{"compound": "AuAgCs2Te2", "space_group": "P-6m2", "method": "vdW-DF3-opt1", "formation energy from the elements [eV per atom]": -0.68}
{"compound": "RaAs2O6", "space_group": "P-31m", "system": "under uniaxial strain of +2.4% in the [1-100] direction", "method": "PET-MAD-S 1.6 (machine-learned potential)", "total energy per atom referenced to zero strain [meV atom⁻¹]": 4.207, "stress along the uniaxial loading direction (positive for tension) [GPa]": 4.027}
{"compound": "AlPSe", "space_group": "P21/m", "method": "MACE-MPA-0+D3(BJ) (machine-learned potential)", "lowest zone-center optical phonon frequency (negative if imaginary) [cm⁻¹]": 85.07}
{"compound": "PbSrBa2S4", "space_group": "P2/m", "system": "cell parameters taken from Ba2SrCaS4", "method": "DFT (r2SCAN)", "K0 [GPa]": 57}
{"compound": "Au4NbCa3", "space_group": "P4/mmm", "method": "DFT (r2SCAN)", "lowest zone-center optical phonon frequency (negative if imaginary) [cm⁻¹]": 34.70}
{"compound": "Al3Ga5AsSb7", "space_group": "Pmm2", "method": "AM05", "remark": "doubtful: the gap is so narrow that the bands may be inverted", "effective mass of electrons [m_0]": 0.12}
{"compound": "C8H6Br4", "space_group": "P-1", "system": "4 GPa", "method": "HSE06+D3", "calculated electronic band gap [eV]": 3.84}
{"compound": "auric chloride (AuCl3)", "space_group": "P2_1/c", "system": "(001) plane strained biaxially by +0.75%", "method": "PET-MAD-S 1.6+D3(BJ) (machine-learned potential)", "total energy per atom referenced to zero strain [meV atom⁻¹]": 0.146, "avg. in-plane stress (+ = tension) [GPa]": 0.116}
{"compound": "MgCa5Te5S", "space_group": "Cm", "method": "DFT (PBEsol)", "calculated electronic band gap [eV]": 1.45}
{"compound": "cubic potassium metatantalate", "system": "(110) plane strained biaxially by -1%", "method": "DFT (r2SCAN)", "total energy per atom referenced to zero strain [meV atom⁻¹]": 3.678, "avg. in-plane stress (+ = tension) [GPa]": -4.409}
{"compound": "TlCu3S6", "space_group": "Cmmm", "method": "DFT (r2SCAN)", "electronic DOS in a window of about ±0.2 eV centered on the Fermi energy [states/eV per atom]": 0.665}
{"compound": "CaIn2SrCl6", "space_group": "R3", "method": "hybrid DFT (HSE06)", "mass density [g/cm3]": 2.883, "mean NN distance [Å]": 2.847, "unit-cell parameter a [Å]": 7.687, "lattice parameter c [Å]": 19.25, "⟨dNN⟩ (Sr site, 6-fold coordination) [Å]": 2.892}